We ran PBEsol on HSE06 geometries on the Cl–Y complex (ClO–YZr) in monoclinic zirconium dioxide (charge -1, spin 1/2, on the O site with 3 Zr at a mean 2.09 Å, about C1 symmetry, nucleus: Zr with 7 O at 2.06 to 2.29 Å, 5.56 Å from the atom with the most spin) (remark: hardly checked against measurements for such a metal; much of the isotropic part may be the PAW potential's error; the isotropic part is numerically unsure by about 3 MHz; the orbital term is left out, and may be large; the isotropic part lacks core polarization) and found that its ⁹¹Zr isotropic hyperfine coupling constant is -6.24 MHz. We ran r2SCAN on HSE06 geometries on an Ag dopant on a Hf site (AgHf) in HZO (Pc, No. 7) (polar orthorhombic phase, Hf and Zr in alternate (001) planes, charge -2, spin 1/2, about C1 symmetry, nucleus: Zr with 7 O at 2.05 to 2.24 Å, 3.44 Å from the atom with the most spin) (remark: hardly checked against measurements for such a metal; the isotropic part is numerically unsure by about 3 MHz; the isotropic part lacks core polarization; in a test radical the isotropic part was over 25% off the all-electron value) and found that its ⁹¹Zr isotropic hyperfine coupling constant is 2.99 MHz.